Task: estimate the r2SCAN meta-GGA result for near-interfacial V_O defect with one N atom added, a-La2O3 on a-SiO2 (depth in a-La2O3 = 1.8 Å, relative to interface 1) (remark: one site in one model; the passivant doesn't stay bonded at the defect; includes a wider rearrangement of the stack; an unsure charge correction; its depth differs with its charge; the same calculation in HSE06 missed its lab check).
Answer: ε(+4/+1) − E_VBM, a-La2O3 1.46 eV

Q: What does HSE06 hybrid DFT give for an O vacancy near the interface of amorphous La2O3 on amorphous HfO2 (3.5 Å into the amorphous La2O3 from interface 1, at a site bonded to 4 La) (remark: one site in one model; a metastable level; the glass itself may hold the carrier; includes a wider rearrangement of the stack; not converged with the cell's size; this method missed its lab check)?
A: The ε(+1/0) − E_VBM, a-La2O3 is 3.95 eV, the EC − Et (+1/0, a-La2O3) is 0.77 eV, the ε(+1/0) − E_VBM, a-HfO2 is 4.65 eV, the EC − Et (+1/0, a-HfO2) is 0.90 eV, the ε(0/-1) − E_VBM, a-La2O3 is 4.59 eV and the EC − Et (0/-1, a-La2O3) is 0.14 eV.